formula	space group	case	method	result
orthorhombic H₆Li₂O₃S	Amm2, orthorhombic	-	HSE06+D3	hole mass (harmonic mean over directions) 1.171 m_e
tetragonal HfZn₃Zr₂	P4/mmm, tetragonal	(110)-oriented surface, slab thickness = 7.0 Å	PET-OMat-S (machine-learned potential)	surface energy 1.6 J/m²